Computed values

| crystal | space group | case | method | remark | result |
|---|---|---|---|---|---|
| alpha-Ga2O3 | R-3c | Si atom occupying a Ga lattice site | DD-RSH-CAM | this method missed its lab check | maximum stable charge state 1 e; lowest stable charge state 0.00 e |
| YAG (Y3Al5O12) | Ia-3d | Mg atom occupying an Al lattice site, lattice site of multiplicity 16 and Wyckoff letter a, bonded to 6 O, bond lengths averaging 1.92 Å | r2SCAN with HSE06 band edges | this method missed its lab check | maximum stable charge state 1 e; lowest stable charge state -1 e |
| monoclinic HfO2 | - | Co interstitial defect | r2SCAN with HSE06 band edges | a lower state may be missing; a charge may not be stable; the carriers may be the host's own; a further charge may be stable | maximum stable charge state 4 e |
| α-GaN | - | H interstitial defect | HSE06 hybrid DFT | - | maximum stable charge state 1 e; lowest stable charge state -1 e |
| ordered PbZr0.5Ti0.5O3 | R3m | As interstitial defect | r2SCAN with HSE06 band edges | a lower state may be missing | maximum stable charge state 5 e |
| monoclinic ZrO2 | - | F interstitial defect | HSE06 hybrid DFT | a lower state may be missing; the guest may have taken a host atom's site; this method missed its lab check | maximum stable charge state 3 e |
| zinc-blende GaAs | F-43m | Si on Ga's site | HSE06 hybrid DFT | this method missed its lab check | maximum stable charge state 1 e; lowest stable charge state 0.00 e |
| zinc-blende GaP | F-43m | C on Ga's site | r2SCAN with HSE06 band edges | this method missed its lab check | maximum stable charge state 1 e |
| Al7BN8 | Cm | Ta on Al's site, an ordered alloy, on the 4b site with 4 N neighbours at a mean 1.90 Å | DD-RSH-CAM | a further charge may be stable | maximum stable charge state 2 e |
| CuAu-ordered Ga0.5Al0.5As | - | Pt atom occupying a Ga lattice site, ordered alloy | DD-RSH-CAM | a charge may not be stable | maximum stable charge state 2 e |
| wurtzite BeO | - | F interstitial defect | DD-RSH-CAM | a lower state may be missing; a further charge may be stable; this method missed its lab check | maximum stable charge state 1 e; lowest stable charge state -1 e |
| ordered Ge0.25Si0.75 | P-4m2 | Cu atom occupying a Si lattice site, ordered alloy, Wyckoff position 2g with 2 Si and 2 Ge neighbors at an average distance of 2.38 Å | HSE06 hybrid DFT | a further charge may be stable; this method missed its lab check | maximum stable charge state 0.00 e |
| alpha-quartz SiO2 | P3221 | Pt atom occupying a Si lattice site | HSE06 hybrid DFT | a further charge may be stable | maximum stable charge state 1 e; lowest stable charge state -4 e |
| zincite (ZnO) | - | Ar interstitial defect | HSE06 hybrid DFT | a lower state may be missing; the carriers may be the host's own; this method missed its lab check | maximum stable charge state 1 e; lowest stable charge state 0.00 e |
| rutile SnO2 | - | Au interstitial defect | r2SCAN with HSE06 band edges | a lower state may be missing; a further charge may be stable; a charge may not be stable; the carriers may be the host's own | maximum stable charge state 4 e |
| zincblende AlAs | F-43m | Hf atom occupying an Al lattice site | r2SCAN with HSE06 band edges | a further charge may be stable; this method missed its lab check | maximum stable charge state 1 e; lowest stable charge state 0.00 e |
| rutile (TiO2) | - | Pd atom occupying a Ti lattice site | r2SCAN with HSE06 band edges | a further charge may be stable | maximum stable charge state 0.00 e |
| 2H-WSe2 | P63/mmc | K on W's site | r2SCAN+rVV10 with HSE06 band edges | - | maximum stable charge state 0.00 e; lowest stable charge state -2 e |
| α-GeTe | R3m | Ga atom occupying a Ge lattice site | DD-RSH-CAM | this method missed its lab check | maximum stable charge state 0.00 e; lowest stable charge state -1 e |
| O4 Sn1 Zn2 | P4122 | Hf atom occupying a Zn lattice site, lattice site of multiplicity 4 and Wyckoff letter a, bonded to 6 O, bond lengths averaging 2.13 Å | DD-RSH-CAM | a further charge may be stable | maximum stable charge state 2 e; lowest stable charge state 0.00 e |
| cubic Sc2O3 | Ia-3 | Sb atom occupying a Sc lattice site, lattice site of multiplicity 8 and Wyckoff letter a, bonded to 6 O, bond lengths averaging 2.12 Å | r2SCAN with HSE06 band edges | a further charge may be stable | maximum stable charge state 2 e; lowest stable charge state 0.00 e |
| B1 MgO | - | Zr atom occupying a Mg lattice site | DD-RSH-CAM | - | maximum stable charge state 2 e; lowest stable charge state -1 e |
| 2H-MoS2 | P63/mmc | Pt atom occupying a Mo lattice site | DD-RSH-CAM | a charge may not be stable | maximum stable charge state 1 e; lowest stable charge state -2 e |
| ordered Hf0.5Zr0.5O2 | Cmmm | N atom occupying an O lattice site, site 4g, first coordination shell of 1 Hf and 2 Zr, d_avg = 2.10 Å | DD-RSH-CAM | a further charge may be stable; this method missed its lab check | maximum stable charge state 5 e; lowest stable charge state -1 e |
| rhombohedral BaTiO3 | R3m | F interstitial defect | HSE06 hybrid DFT | a lower state may be missing; a charge may not be stable; the guest may have taken a host atom's site; a further charge may be stable; this method missed its lab check | maximum stable charge state 2 e |
| As2 Se3 | C2/m | Si atom occupying an As lattice site, 4i site, CN = 6 (Se), mean d = 2.68 Å | r2SCAN+rVV10 with HSE06 band edges | this method missed its lab check | maximum stable charge state 1 e; lowest stable charge state 0.00 e |
| zincblende Ge0.5Si0.5 | - | Cd atom occupying a Si lattice site | HSE06 hybrid DFT | a charge may not be stable | maximum stable charge state 1 e; lowest stable charge state -2 e |
| cubic AlP | - | Cr atom occupying an Al lattice site | HSE06 hybrid DFT | this method missed its lab check | maximum stable charge state 1 e; lowest stable charge state -1 e |
| tetragonal PbTiO3 | P4mm | Co interstitial defect | HSE06 hybrid DFT | a lower state may be missing; a further charge may be stable; this method missed its lab check | maximum stable charge state 3 e; lowest stable charge state 0.00 e |
| Al on S's site in free-standing monolayer 1T-SnS2 | - | - | HSE06 hybrid DFT | a further charge may be stable | highest stable charge state 0.00 e; most negative stable charge state -1 e |
| hexagonal La2O3 | P-3m1 | interstitial Li | r2SCAN with HSE06 band edges | a lower state may be missing; a further charge may be stable | maximum stable charge state 1 e; lowest stable charge state 0.00 e |
| rutile GeO2 | P42/mnm | Ta on Ge's site | HSE06 hybrid DFT | a further charge may be stable; this method missed its lab check | maximum stable charge state 1 e; lowest stable charge state 0.00 e |